First-principles data

With HSE06 hybrid DFT, we obtain for CsAgPo (P4/nmm) (+3% biaxial strain in the (001) plane) a cell volume per atom of 40.0 Å³ per atom. With vdW-DF3-opt2, we obtain for CuBr3 (R-3m, no. 166) a cell volume per atom of 25.8 Å³ per atom.